Simulation summary

Calculations on the neutral Zn_Sn defect in spinel Zn₂SnO₄ (28-atom cell, from the pure elements) with LDA (remark: doubtful: it includes the strain energy of another functional's geometry) yield a formation energy of 3.07 eV.
Calculations on the neutral Ti_In defect in Ti₂InC MAX phase (32-atom cell, from the pure elements) with GGA-PBE yield a formation energy of 1.28 eV.
Calculations on the neutral Asᵢ defect in Al₂PAs (P3m1) (36-atom cell, from the pure elements) with MACE-MPA-0 (machine-learned potential) yield a formation energy of 2.56 eV.
Calculations on the neutral Al_Sb defect (next to 1 Al and 3 Ga) in GaAlSb₂ (Cm) (under -1% of biaxial strain in the (11-20) plane, 32-atom cell, from the pure elements) with PET-MAD-S 1.6 (machine-learned potential) yield a formation energy of 1.92 eV.
With GGA-PBE, we obtain for the neutral Ga_In defect in InGaZnO₄ (R3m) (28-atom cell, from the pure elements) (remark: doubtful: it includes the strain energy of another functional's geometry) a formation energy of -0.64 eV.
Calculations on the neutral V_Hf defect (site 3 of 3) in Hf₃ZrC₂N₂ (Pmm2) (32-atom cell, from the pure elements) with GGA-PBEsol yield a formation energy of 5.30 eV.
With GGA-PBE, we obtain for the neutral V_S defect (next to 4 Zn) in CdZn₂S₃ (I4̄m2) (30-atom cell, from the pure elements) (remark: doubtful: it includes the strain energy of another functional's geometry) a formation energy of 3.57 eV.
Calculations on a neutral Pt vacancy in MnPtSb (F-43m) (24-atom cell, from the pure elements) with SevenNet-0 (machine-learned potential) yield a formation energy of 1.54 eV.
With PET-OMat-S (machine-learned potential), we obtain for the neutral V_S defect (site 1 of 2) in Cd₃S₂Se (P3m1) (54-atom cell, from the pure elements) a formation energy of 2.71 eV.
With revTPSS, we obtain for a neutral Sb vacancy in Al2SbP (P-4m2) (32-atom cell, from the pure elements) (remark: doubtful: it includes the strain energy of another functional's geometry) a formation energy of 2.50 eV.
With PET-MAD-S 1.6 (machine-learned potential), we obtain for the neutral v_C defect in NbVC (P3m1) (27-atom cell, from the pure elements) a formation energy of 2.49 eV.
Calculations on the neutral Nᵢ defect in WRh₃ (P6₃/mmc) (under +1% of biaxial strain in the (0001) plane, 24-atom cell, Rh-rich) with PET-MAD-S 1.6 (machine-learned potential) yield a formation energy of 1.46 eV.
With PET-OMat-S (machine-learned potential), we obtain for the neutral C_Si defect (next to 2 C) in Si₄C₃Ge (P4̄m2) (32-atom cell, from the pure elements) a formation energy of 1.98 eV.
Calculations on the neutral V_Bi defect in BaSrBiCl (P4/mmm) (32-atom cell, from the pure elements) with PBE+D3(BJ) (remark: doubtful: it includes the strain energy of another functional's geometry) yield a formation energy of 3.19 eV.
Calculations on the neutral V_N defect (site 1 of 6) in Ta₅NbN₆ (Pm) (24-atom cell, from the pure elements) with r²SCAN yield a formation energy of 3.66 eV.
With MACE-MPA-0 (machine-learned potential), we obtain for a neutral O interstitial in SnSi5N8 (R-3m) (28-atom cell, from the pure elements) a formation energy of 1.12 eV.
With GGA-PBE, we obtain for the neutral Pd_Cd defect in Pd₅CdAs (P4/mmm) (28-atom cell, from the pure elements) a formation energy of 1.22 eV.
With WC, we obtain for the neutral V_Sr defect in Sr₂TiO₄ (Immm) (under -0.75% of biaxial strain in the (100) plane, 35-atom cell, from the pure elements) (remark: doubtful: it includes the strain energy of another functional's geometry) a formation energy of 8.43 eV.
With GGA-PBEsol, we obtain for the neutral V_Ga defect (site 2 of 3) in InGa₃O₆ (R3) (40-atom cell, from the pure elements) a formation energy of 9.07 eV.
Calculations on a neutral Ga vacancy (next to 4 P) in Ga3P2As (I-4m2) (30-atom cell, from the pure elements) with GGA-PBEsol (remark: doubtful: it includes the strain energy of another functional's geometry) yield a formation energy of 3.82 eV.
With r²SCAN, we obtain for the neutral V_Sn defect in Sn₂GeSi₅ (Cmm2) (32-atom cell, from the pure elements) a formation energy of 2.55 eV.
Calculations on the neutral Cᵢ defect in CaCH₂O₃Cl (C2/m) (32-atom cell, from the pure elements) with GGA-PBE yield a formation energy of 3.87 eV.
With GGA-PBEsol, we obtain for a neutral S interstitial in WSSe (P-6m2) (24-atom cell, from the pure elements) (remark: doubtful: it includes the strain energy of another functional's geometry) a formation energy of 2.67 eV.
With PET-OMat-S (machine-learned potential), we obtain for the neutral Br_Pb defect in PbBr₂ (P6₃mc) (24-atom cell, Br-rich) (remark: doubtful: it includes the strain energy of another functional's geometry) a formation energy of 1.10 eV.
Calculations on the neutral V_O defect (next to 2 Ir and 1 Nb) in NbWIr₂O₈ (Cmmm) (24-atom cell, from the pure elements) with r²SCAN (remark: doubtful: it includes the strain energy of another functional's geometry) yield a formation energy of 3.67 eV.
With MACE-MPA-0 (machine-learned potential), we obtain for a neutral Ca-on-Hg antisite in CaHg (Cmmm) (under +1% of biaxial strain in the (110) plane, 32-atom cell, Hg-rich) a formation energy of 2.48 eV.
Calculations on the neutral V_Rb defect in CsRbKCrF₆ (F4̄3m) (40-atom cell, from the pure elements) with r²SCAN yield a formation energy of 4.47 eV.
With GGA-PBEsol, we obtain for the neutral Fe_Bi defect in rhombohedral BiFeO₃ (30-atom cell, from the pure elements) (remark: doubtful: it includes the strain energy of another functional's geometry) a formation energy of 1.83 eV.
Calculations on a neutral F interstitial in 1T-TiSe2 (P-3m1) (27-atom cell, from the pure elements) with PET-MAD-S 1.6 (machine-learned potential) (remark: doubtful: it includes the strain energy of another functional's geometry) yield a formation energy of -1.34 eV.
Calculations on a neutral Sc vacancy (site 3 of 3) in Sc3InGaN5 (Cm) (30-atom cell, from the pure elements) with GGA-PBEsol yield a formation energy of 9.24 eV.
With r²SCAN, we obtain for the neutral V_O defect in rocksalt EuO (32-atom cell, O-rich) (remark: doubtful: it includes the strain energy of another functional's geometry) a formation energy of 6.74 eV.
With GGA-PBE, we obtain for a neutral P vacancy (site 6 of 6) in InGa3Al2P6 (P1) (24-atom cell, from the pure elements) a formation energy of 3.31 eV.